Simulation summary

crystal; space group; system; functional; remark; result
Li₂O₂(001) surface; C2/m, No. 12; Li-terminated, with O beneath, from the bulk band edges; HSE06; -; conduction band minimum below the vacuum level 0.43 eV
HfZrO₄; Pc, No. 7; Sr–Mg complex (Sr_Hf–Mg_Hf), an ordered alloy; HSE06; the host may rearrange around Mg_Hf–Sr_Hf(-2); "metastable (−/2−) level relative to the valence band maximum 0.97 eV; metastable (−/2−) level's depth below the conduction band minimum 4.61 eV; metastable (2−/3−) level relative to the valence band maximum 2.25 eV; metastable (2−/3−) level's depth below the conduction band minimum 3.33 eV"
La₃InO₆; Cmc2₁, No. 36; O self-interstitial (Oᵢ), in the growth that favours it most; r2SCAN with HSE06 band edges; -; defect formation energy with E_F halfway between the VBM and CBM 1.69 eV
BaRu₂P₂(101) surface; I4/mmm, No. 139; terminated by half a layer of Ba, with Ru beneath; r2SCAN; -; displacement of surface barium atoms away from the middle of the slab -0.25 Å